Calculated properties

- rhombohedral Sc-Rh-Pd-In compound Sc4RhPd2In (space group R-3m), neutral Pd-on-In antisite defect, supercell of 32 atoms: r²SCAN average outward relaxation of the first-neighbor shell around the defect -0.030 Å, largest host-atom relaxation distance 0.124 Å
- Na3As-type sodium phosphide, neutral vacancy on the P sublattice, supercell of 24 atoms: r²SCAN average outward relaxation of the first-neighbor shell around the defect 0.094 Å, largest host-atom relaxation distance 0.358 Å
- orthorhombic TaWMoP3 (tantalum tungsten molybdenum phosphide) (space group Pmm2), neutral W-on-Ta antisite defect (site 1 of 2), supercell of 48 atoms: r²SCAN average outward relaxation of the first-neighbor shell around the defect -0.025 Å, largest host-atom relaxation distance 0.027 Å
- tetragonal Fe-Co-Ni compound Fe4Co4Ni5 (space group I4/m), neutral vacancy on the Fe sublattice, supercell of 26 atoms: r²SCAN average outward relaxation of the first-neighbor shell around the defect -0.038 Å, largest host-atom relaxation distance 0.087 Å
- NbAuAl (space group I4mm), neutral Al vacancy, 27-atom cell: r²SCAN average outward relaxation of the first-neighbor shell around the defect -0.041 Å, largest host-atom relaxation distance 0.094 Å
- rhombohedral InGa3Sb4 (indium gallium antimonide) (space group R3m), neutral vacancy on the Sb sublattice (site 5 of 8), supercell of 48 atoms: PBEsol average outward relaxation of the first-neighbor shell around the defect -0.444 Å, largest host-atom relaxation distance 0.696 Å
- Sn5C3Ge2 (space group P3m1), neutral Sn vacancy (site 5 of 5), 30-atom cell: r²SCAN average outward relaxation of the first-neighbor shell around the defect -0.126 Å, largest host-atom relaxation distance 2.328 Å
- orthorhombic Bi3InTe6 (bismuth indium telluride) (space group Cmc2_1), neutral vacancy on the Bi sublattice (site 1 of 2), supercell of 40 atoms: r²SCAN average outward relaxation of the first-neighbor shell around the defect -0.190 Å, largest host-atom relaxation distance 0.724 Å
- hexagonal Nb5BGe3 (space group P6_3/mcm), neutral vacancy on the Nb sublattice (17-fold site), supercell of 36 atoms: r²SCAN (remark: doubtful: a label or description may not fit the structure that was computed) average outward relaxation of the first-neighbor shell around the defect -0.269 Å
- tetragonal Ta3Mo3C4 (tantalum molybdenum carbide) (space group P4mm), neutral Ta-on-Mo antisite defect (site 1 of 3), supercell of 40 atoms: r²SCAN average outward relaxation of the first-neighbor shell around the defect 0.023 Å, largest host-atom relaxation distance 0.083 Å
- WTiO4 (space group P21), neutral Ti-on-W antisite, 24-atom cell: r²SCAN average outward relaxation of the first-neighbor shell around the defect -0.001 Å, largest host-atom relaxation distance 0.116 Å
- tetragonal CaRh2GaGe (calcium rhodium gallium germanide) (space group I4mm), neutral vacancy on the Ca sublattice, supercell of 25 atoms: r²SCAN average outward relaxation of the first-neighbor shell around the defect -0.001 Å, largest host-atom relaxation distance 0.054 Å
- CdHgSe2 (space group P3m1), neutral Hg vacancy (site 2 of 3), 36-atom cell: r²SCAN average outward relaxation of the first-neighbor shell around the defect -0.188 Å, largest host-atom relaxation distance 0.200 Å
- monoclinic Cd4SnSe5 (cadmium tin selenide) (space group C2/m), neutral vacancy on the Se sublattice (site 3 of 3), supercell of 30 atoms: r²SCAN average outward relaxation of the first-neighbor shell around the defect 0.156 Å, largest host-atom relaxation distance 0.166 Å
- tetragonal Ca-Ti-Ir compound CaTi2Ir2 (space group I4/mmm), neutral vacancy on the Ca sublattice, supercell of 25 atoms: r²SCAN average outward relaxation of the first-neighbor shell around the defect 0.004 Å, largest host-atom relaxation distance 0.048 Å
- Nb5WCN5 (space group Cm), neutral Nb vacancy (site 1 of 5), 36-atom cell: r²SCAN average outward relaxation of the first-neighbor shell around the defect 0.078 Å, largest host-atom relaxation distance 0.113 Å
- orthorhombic Ca3Pt2Rh2Ge4 (calcium platinum rhodium germanide) (space group Immm), neutral Pt-on-Rh antisite defect, supercell of 33 atoms: r²SCAN average outward relaxation of the first-neighbor shell around the defect 0.056 Å, largest host-atom relaxation distance 0.059 Å
- tetragonal Ru2GeSn (space group P4/mmm), neutral Ru-on-Sn antisite defect, supercell of 32 atoms: r²SCAN (remark: doubtful: the result may have an error that comes from the set-up or the analysis) average outward relaxation of the first-neighbor shell around the defect -0.036 Å
- Zr3PtNiAuZn3 (space group P3), neutral Au-on-Zn antisite, 27-atom cell: r²SCAN average outward relaxation of the first-neighbor shell around the defect 0.037 Å, largest host-atom relaxation distance 0.128 Å
- NbSn2S4Se2 (space group C2/m), neutral Se vacancy, 27-atom cell: r2SCAN+D3(BJ) average outward relaxation of the first-neighbor shell around the defect 0.054 Å, largest host-atom relaxation distance 0.439 Å
- orthorhombic Sr3Pd4Sb4 (strontium palladium antimonide) (space group Pmmm), neutral Sr-on-Sb antisite defect (3-fold site), supercell of 33 atoms: r²SCAN average outward relaxation of the first-neighbor shell around the defect 0.196 Å, largest host-atom relaxation distance 0.582 Å
- Mg2Sc2Au2AgZn (space group P-4m2), neutral Au vacancy (site 2 of 2), 32-atom cell: r²SCAN average outward relaxation of the first-neighbor shell around the defect -0.024 Å, largest host-atom relaxation distance 0.040 Å
- tetragonal manganese(II,III) oxide (space group I4_1/a), neutral vacancy on the Mn sublattice (site 2 of 2), supercell of 28 atoms: r²SCAN (remark: doubtful: the result may have an error that comes from the set-up or the analysis) average outward relaxation of the first-neighbor shell around the defect 0.290 Å
- trigonal Ta5WAl2C4 (tantalum tungsten aluminum carbide) (space group P-3m1), neutral vacancy on the W sublattice, supercell of 48 atoms: r²SCAN average outward relaxation of the first-neighbor shell around the defect 0.012 Å, largest host-atom relaxation distance 0.072 Å